Simulation summary

| Formula | Space group | System | Functional | Remark | Result |
|---|---|---|---|---|---|
| α-Al₂O₃ | - | Cuᵢ–N_{O} center, lowest formation energy configuration for each q | DFT-r2SCAN | the supercell may bias an open shell's anisotropy; not checked against measurements | slope of the formation energy with tensile biaxial strain in the (001) plane (charge +2, Fermi level at the valence band top) -6 meV/%; slope of the formation energy with tensile strain under uniaxial stress along [100] (charge +2, Fermi level at the valence band top, minimum over orientations) -9 meV/%; slope of the formation energy with tensile strain under uniaxial stress along [100] (charge +2, Fermi level at the valence band top, maximum over orientations) 7 meV/% |
| monoclinic HfO₂ | P2₁/c, #14 | point defect Ru_{Hf}, lowest formation energy configuration for each q | DFT-HSE06 | the supercell may bias an open shell's anisotropy; not checked against measurements | slope of the formation energy with tensile biaxial strain in the (001) plane (charge 0) 106 meV/%; slope of the formation energy with tensile strain under uniaxial stress along [100] (charge 0) 14 meV/% |